Calculated properties

Sc4In2O (I4/mmm, #139) by MACE-MPA-0 (machine-learned potential) -> formation energy per atom -1.1 eV atom⁻¹
CaAl2S4 (R-3m) by vdW-DF3-opt2 -> formation energy per atom -1.5 eV atom⁻¹
Ag2PtCuAl2 (C2, #5) by DFT-PBEsol -> formation energy per atom -0.3 eV atom⁻¹
Ba2CdTeO6 (Fm-3m) by mBEEF -> formation energy per atom -2.2 eV atom⁻¹
LaNaSeTe (R-3m, #166) by DFT-HSE06 -> formation energy per atom -1.7 eV atom⁻¹
CdHg2Zn2Se5 (I-4m2, #119) by DFT (LDA) -> formation energy per atom -0.4 eV atom⁻¹
Ir2Si (Fm-3m, #225) by MS-B86bl -> formation energy per atom -0.4 eV atom⁻¹
BeZnS2 (P3m1, #156) by DFT-r2SCAN -> formation energy per atom -1.1 eV atom⁻¹